Computed values

When Al4Cu3Y2Zn (P-4m2, no. 115) is calculated with r²SCAN, the N_4d(E_F) of Y in states/(eV·Y atom) is 0.90, the N_3d(E_F) of Cu in states/(eV·Cu atom) is 0.11, the N_3d(E_F) of Zn in states/(eV·Zn atom) is 0.015 and the N_3p(E_F) of Al in states/(eV·Al atom) is 0.38.
We ran r²SCAN on Ru3Zn (P-6m2, no. 187) and found that its Bader volume averaged over Ru sites is 14.1 Å^3 and its Bader volume averaged over Zn sites is 12.1 Å^3.
We ran r2SCAN+rVV10 on AgScSeSrTe2 (Cmcm, no. 63) and found that its occupation n_4d per Ag atom is 9.8, its normalized first moment of the occupied Ag 4d projected density of states about the VBM is -4.53 eV, its occupation n_3d per Sc atom is 1.7, its normalized first moment of the occupied Sc 3d projected density of states about the VBM is -2.52 eV, its occupation n_5s per Te atom is 1.8 and its normalized first moment of the occupied Te 5s projected density of states about the VBM is -11.04 eV.
When C36H42Cr (C2, no. 5) is calculated with r2SCAN+rVV10, the C11 is 21.4 GPa, the C12 is 6.2 GPa, the C13 is 3.8 GPa, the C22 is 15.3 GPa, the C23 is 9.9 GPa and the C33 is 21.0 GPa.
When Ti4Zr3 (P6_3/m, no. 176) is calculated with r²SCAN, the width of the hyperbolic region is 0.00 eV and the mean ε2 over 800–2500 nm (interband only, no Drude term) is 51.
We ran r2SCAN+rVV10 on Cl6H8N2Pu (Fm-3m, no. 225) and found that its volume per atom is 15 Å³ per atom.
When CuHTe (P-1, no. 2) is calculated with r2SCAN+rVV10, the wavelength of the reflectance dip is 450 nm and the minimum reflectance of the dip is 17 %.
When AgMnIn4S8 (R3m) is calculated with r²SCAN, the volume per atom is 22 Å³ per atom.
When C4H12N6 (P2_1/c, no. 14) is calculated with r2SCAN+rVV10, the minimum H–N interatomic distance is 1.03 Å, the minimum C–H interatomic distance is 1.09 Å and the minimum C–N interatomic distance is 1.44 Å.
We ran r²SCAN on Cu2La2Zn15 (R-3m, no. 166) and found that its principal EFG component V_zz at the La site is -2.05 ×10²¹ V/m², its La quadrupolar asymmetry parameter η_Q is 0.00, its size of the La NMR quadrupolar coupling C_Q is 10.2 MHz, its highest La NQR frequency is 2.19 MHz, its principal EFG component V_zz at the Cu site is -1.35 ×10²¹ V/m² and its Cu quadrupolar asymmetry parameter η_Q is 0.00.
We ran r2SCAN+rVV10 on ordered RbAgSe0.5S0.5 (Amm2, no. 38) and found that its formation energy is -0.7 eV per atom.
When Cs2O12ScTe3 (R-3m, no. 166) is calculated with r²SCAN, the total DOS at the Fermi energy calculated with SOC is 0.32 per eV per atom.
When B2CaMnO5 (P2_1/c, no. 14) is calculated with HSE, the calculated E_g is 4.9 eV.
When Ga2Sn2Y5 (Cmce, no. 64) is calculated with r²SCAN, the absorption cross section per unit volume of a small sphere in water from 400 to 700 nm is 21 μm²/μm³ and the absorption cross section per unit volume of a small sphere in water from 700 to 1350 nm is 6.0 μm²/μm³.
When Ru3Y2 (Cmce, no. 64) is calculated with r²SCAN, the ω_p is 2.50 eV, the root-mean-square Fermi velocity is 2.88 ×10⁵ m/s, the ρλ is 26.2 ×10⁻¹⁶ Ω m², the plasma frequency along the direction where it is lowest is 1.10 eV, the maximum plasma frequency is 3.15 eV and the figure of merit ρλ along the optimal transport axis is 18.7 ×10⁻¹⁶ Ω m².
We ran r²SCAN on AgCu2F8In (I-4, no. 82) and found that its valence band effective density of states N_v at room temperature is 1.1e+21 per cm³, its ΔE to next VB (same spin) is 0.39 eV and its absolute energy difference between the majority- and minority-spin VBMs is 0.11 eV.